Calculated properties

formula, case, method, remark, potential energy V (zero for the slab at rest with the projectile far away) [eV]
"monolayer hexagonal BN (h-BN), freestanding", "one impact of a neutral 25 eV F atom, incident along the normal, on a line that passes 0.71 Å from B at the top and 0.73 Å from N at the top, slab at 0 K, at the moment of the greatest force on the projectile", RPBE on r²SCAN geometries, "not checked against measurements; one trajectory, not a mean", 12.36
clean MgO(100) surface, "one impact of a neutral 15 eV Ar atom, impinging along the normal 0.1 Å from the top atom (O), path 0.09 Å from O at the top and 0.10 Å from Mg sunk 2.1 Å below the top, 0 K substrate, snapshot at maximum force on the projectile", r2SCAN, "not checked against measurements; one trajectory, not a mean", 6.10
rearranged form of amorphous Al2O3 with F, "one impact of a neutral 25 eV Ar atom, incident along the normal, aimed at a point 0.1 Å from the middle of the widest gap between the top atoms, on a line that passes 0.39 Å from Al 1.4 Å below the top and 1.55 Å from O 0.9 Å below the top, slab at 0 K, at the moment of the greatest force on the projectile", RPBE on r²SCAN geometries, "not checked against measurements; one trajectory, not a mean; a learned potential made the glass", 14.27
"fluorinated monoclinic HfO2(-111), with 18.3 F per nm²", "one impact of a neutral 5 eV Cl atom, incident along the normal, aimed at a point 0.1 Å from the highest Hf atom, on a line that passes 0.54 Å from F 1.8 Å above the top and 0.10 Å from Hf at the top, slab at 0 K, at the moment of the greatest force on the projectile", PBEsol on r²SCAN geometries, "not checked against measurements; one trajectory, not a mean", 1.80
"OH-saturated Si(111), one OH per top Si", "one impact of a neutral 50 eV Ar atom, normal incidence, impact parameter 1.68 Å to O (1.7 Å above the top) and 1.72 Å to Si (at the top), slab at 0 K, at the instant of peak force on the projectile", RPBE on r²SCAN geometries, "not checked against measurements; one trajectory, not a mean", 27.40
freestanding 1LG, "one impact of a neutral 5 eV F atom, incident along the normal, aimed at a point 0.1 Å from the highest C atom, on a line that passes 0.10 Å from C at the top and 1.36 Å from C at the top, slab at 0 K, at the moment of the greatest force on the projectile", r2SCAN, "not checked against measurements; one trajectory, not a mean", 3.11
"amorphous SiO₂ with fluorine, reconstructed", "one impact of a neutral 50 eV Ar atom, 0 K slab, normal-incidence trajectory whose line lies 0.56 Å from F 1.4 Å under the top and 0.92 Å from Si 2.3 Å under the top, taken at the projectile's force maximum", RPBE on r²SCAN geometries, "not checked against measurements; one trajectory, not a mean; a learned potential made the glass", 16.11
pristine Ru(0001), "one impact of a neutral 5 eV O atom, perpendicular impact, aimed 0.77 Å laterally from a surface Ru at the very top and 1.30 Å from a deeper Ru 2.0 Å beneath the top, 0 K slab, at the instant of greatest force on the projectile", PBEsol on r²SCAN geometries, "not checked against measurements; one trajectory, not a mean", 1.50
clean TiN(100) surface, "one impact of a neutral 15 eV Ar atom, incident along the normal, aimed at a point 0.1 Å from the highest Ti atom, on a line that passes 0.10 Å from Ti 0.2 Å below the top and 0.10 Å from N 2.2 Å below the top, slab at 0 K, at the moment of the greatest force on the projectile", PBEsol on r²SCAN geometries, "not checked against measurements; one trajectory, not a mean", 9.21
"β-phase Si₃N₄(0001) with NH₂ at 6.0 and NH at 6.0 per nm², following replacement of 4.0 NH₂ per nm² with F", "one impact of a neutral 50 eV Ar atom, 0 K slab, normal-incidence trajectory whose line lies 1.43 Å from F 0.2 Å under the top and 1.64 Å from H 0.8 Å under the top, taken at the projectile's force maximum", r2SCAN, "not checked against measurements; one trajectory, not a mean", 20.60
"Mo(110), with half a layer of O in threefold hollows (2×1)", "one impact of a neutral 25 eV Ar atom, incident along the normal, aimed at a point 0.1 Å from the highest atom, which is O, on a line that passes 0.10 Å from O 1.1 Å above the top and 1.65 Å from Mo at the top, slab at 0 K, at the moment of the greatest force on the projectile", r2SCAN, "not checked against measurements; one trajectory, not a mean", 11.50
"Cl-covered Cu(111) (9.1 Cl nm⁻², added to the bare surface)", "one impact of a neutral 35 eV Ar atom, impinging normally, impact parameters 0.84 Å (Cl, 1.6 Å above the top) and 0.17 Å (Cu, 0.4 Å below the top), slab 0 K, at the peak-force instant for the projectile", RPBE on r²SCAN geometries, "not checked against measurements; one trajectory, not a mean", 13.39
monolayer of WSe2, "one impact of a neutral 25 eV H atom, incident along the normal, on a line that passes 0.51 Å from Se at the top and 1.48 Å from W 1.7 Å below the top, slab at 0 K, at the moment of the greatest force on the projectile", RPBE on r²SCAN geometries, "not checked against measurements; the pseudopotentials make the closest collision's repulsion too low; one trajectory, not a mean", 23.92